DFT results

## tetragonal LaPt3B (space group P4mm, #99), Au substituting for Pt (AuPt) (9-fold site), 16.7% Au-doped
OFR2 results
DOS within ~0.4 eV of E_F: 0.409 states/eV per atom

## monoclinic Zr2Nb2WC5 (space group Cm, #8)
r2SCAN results
a: 5.559 angstrom
unit cell dimension b: 3.210 angstrom
c-axis length: 13.23 angstrom

## cubic Ba2LaRuO6 (space group Fm-3m, #225)
r2SCAN results
remark: not the ground state
a: 8.578 angstrom
crystal density: 6.425 g/cm³
average distance from each atom to its closest neighbor: 2.208 angstrom
average nearest-neighbor distance for oxygen atoms: 1.952 angstrom

## RbGeF2Cl (space group P21/m)
r2SCAN results
a: 5.562 angstrom
unit cell dimension b: 6.137 angstrom
c-axis length: 7.355 angstrom